CoCrF6 in R-3, No. 148; PBEsol; density of states within about 0.2 eV of the Fermi level 0.735 states/eV per atom; spin polarisation near the Fermi level -100 %; shear modulus (Hill average) 39.48 GPa; Young's modulus (Hill average) 87.93 GPa; elastic constant C11 78.21 GPa; elastic constant C12 -11.98 GPa
AgAu8 in I4/mmm, No. 139, uniaxially strained by +1% along [110]; HISS (remark: doubtful); density of states within about 0.2 eV of the Fermi level 0.228 states/eV per atom
InV2 in Cmcm, No. 63; r²SCAN; density of states within about 0.2 eV of the Fermi level 0.930 states/eV per atom
Ti2SiWC4 in P3m1; r²SCAN; density of states within about 0.2 eV of the Fermi level 0.243 states/eV per atom; shear modulus (Hill average) 70.48 GPa; Young's modulus (Hill average) 189.3 GPa; elastic constant C11 321.2 GPa; elastic constant C12 137.0 GPa; elastic constant C13 134.0 GPa
rhombohedral Bi in R-3m; HSE06 (remark: doubtful: the k-mesh, or the interpolation on it, may be too coarse); density of states within about 0.2 eV of the Fermi level 0.046 states/eV per atom
GaZnY in Imm2, No. 44; r²SCAN; density of states within about 0.2 eV of the Fermi level 0.534 states/eV per atom; energy relative to the P63/mmc structure 14.02 meV/atom
Ni5In in P-62m, No. 189; MS-PBEl; density of states within about 0.2 eV of the Fermi level 1.131 states/eV per atom; spin polarisation near the Fermi level -57.44 %; largest spin moment on one atom 0.540 μB
PtSnTiTe6 in R3, No. 146; LDA; density of states within about 0.2 eV of the Fermi level 0.686 states/eV per atom
Ta4N5 in I4/m, -4.5% uniaxial strain along [100]; r²SCAN; density of states within about 0.2 eV of the Fermi level 0.153 states/eV per atom; energy relative to the unstrained cell 40.89 meV/atom; uniaxial stress, positive in tension -26.76 GPa
Ni7Si in Fm-3m, No. 225; WC; density of states within about 0.2 eV of the Fermi level 1.319 states/eV per atom; spin polarisation near the Fermi level -57.25 %; largest spin moment on one atom 0.503 μB
delta′-dititanium nitride, uniaxially strained by +1.2% along [001]; WC; density of states within about 0.2 eV of the Fermi level 0.415 states/eV per atom; energy relative to the unstrained cell 1.524 meV/atom; uniaxial stress, positive in tension 3.358 GPa
NiZr2SbP in P6_3/mmc, No. 194, keeping the Zr2NiAsP lattice; BLYP (remark: doubtful); density of states within about 0.2 eV of the Fermi level 0.385 states/eV per atom
Co4FeNi5 in P4/mmm, No. 123, keeping the Mn5FeCo4 lattice; WC; density of states within about 0.2 eV of the Fermi level 1.756 states/eV per atom; spin polarisation near the Fermi level -78.11 %; largest spin moment on one atom 2.781 μB
Al5NiAgRh in P3m1, No. 156, external pressure of 2 GPa; PBEsol; density of states within about 0.2 eV of the Fermi level 0.228 states/eV per atom
AlPdPtPr in P6_3mc, No. 186; PBEsol; density of states within about 0.2 eV of the Fermi level 2.140 states/eV per atom; spin polarisation near the Fermi level 78.93 %; largest spin moment on one atom 1.904 μB
FeScC2 in Amm2, No. 38; r2SCAN+SOC; density of states within about 0.2 eV of the Fermi level 0.422 states/eV per atom; largest spin moment on one atom 1.564 μB; largest orbital moment on one atom, in size 0.034 μB
GaAu4Ca5 in P4/mmm, No. 123; HSE06 (remark: doubtful); density of states within about 0.2 eV of the Fermi level 0.464 states/eV per atom
YIrAl6 in P4/mmm; r²SCAN; density of states within about 0.2 eV of the Fermi level 0.328 states/eV per atom
Mn3TaZr2 in P4/mmm, No. 123, +1.6% strain along [001], no Poisson relaxation; optPBE-vdW; density of states within about 0.2 eV of the Fermi level 0.984 states/eV per atom; largest spin moment on one atom 0.716 μB
Cr2ScGe2 in I4/mmm, No. 139, -1% isotropic strain within the (001) plane; HSE06; density of states within about 0.2 eV of the Fermi level 0.249 states/eV per atom; largest spin moment on one atom 3.563 μB; energy relative to the unstrained cell 1.882 meV/atom; mean in-plane stress, positive in tension -1.777 GPa
fcc titanium; WC; density of states within about 0.2 eV of the Fermi level 1.658 states/eV per atom; mean Fermi velocity 3.550 10⁵ m/s
Ge3Si3C2 in Pm, No. 6, +0.5% isotropic strain within the (001) plane; r²SCAN; density of states within about 0.2 eV of the Fermi level 0.126 states/eV per atom; energy relative to the unstrained cell 0.533 meV/atom; mean in-plane stress, positive in tension 1.150 GPa
CdCu7 in Fm-3m, No. 225; vdW-DF-cx; density of states within about 0.2 eV of the Fermi level 0.313 states/eV per atom
Nb3Sb2 in R-3m, No. 166; WC; density of states within about 0.2 eV of the Fermi level 0.686 states/eV per atom
Hg3Cu7 in C2/m, +3% uniaxial strain along [001]; vdW-DF; density of states within about 0.2 eV of the Fermi level 0.267 states/eV per atom
Al5Cu4Ir in C2/m, No. 12; SCAN+rVV10; density of states within about 0.2 eV of the Fermi level 0.265 states/eV per atom
In5RhHf in P4/mmm, No. 123; TPSS; density of states within about 0.2 eV of the Fermi level 0.421 states/eV per atom
MoTiNbS6 in P3m1, No. 156; LDA (remark: doubtful: the average over energy may be far from the value at the Fermi level itself, and can even change the other way); density of states within about 0.2 eV of the Fermi level 0.484 states/eV per atom
FeUS3 in Cmcm, No. 63, uniaxially strained by +1.6% along [001]; OFR2; density of states within about 0.2 eV of the Fermi level 0.664 states/eV per atom; spin polarisation near the Fermi level 98.01 %; largest spin moment on one atom 1.911 μB
SbSe2 in R-3m; r²SCAN; density of states within about 0.2 eV of the Fermi level 0.617 states/eV per atom
NiNbSi3 in Cmmm, No. 65; HISS; density of states within about 0.2 eV of the Fermi level 0.380 states/eV per atom
titanium monosilicide in Cmmm, No. 65; PBEsol; density of states within about 0.2 eV of the Fermi level 0.570 states/eV per atom; mean Fermi velocity 4.438 10⁵ m/s; shear modulus (Hill average) 56.74 GPa; Young's modulus (Hill average) 150.5 GPa; Poisson's ratio (Hill average) 0.327; longitudinal speed of sound in a polycrystal 7.034 km/s; vs experimental value: TiSi (Pnma): Young's modulus = 214.84 GPa